Simulation summary

gas-phase abstraction pathway from BBr3 + GeH3 to BBr2 + GeH3Br; ωB97X-D3(BJ); new Ge–Br bond length in the second product 2.30 Å; MBO(Ge–Br) for the new bond in the second product 1.01; Hirshfeld charge at the Ge center of the second product 0.30 e